- alpha-Si3N4 [P31c], interstitial Ar: HSE06 nearest-neighbour distance d_NN of Ar (neighbour: N), charge -2 2.58 Å
- monoclinic ordered In0.125Al0.875N [Cm], Ar at an interstitial site (Ar_i), alloy with ordered site occupancies: r2SCAN nearest-neighbour distance d_NN of Ar (neighbour: N), charge +2 1.93 Å, nearest-neighbour distance d_NN of Ar (neighbour: N), charge +1 2.10 Å, nearest-neighbour distance d_NN of Ar (neighbour: Al), charge 0 2.10 Å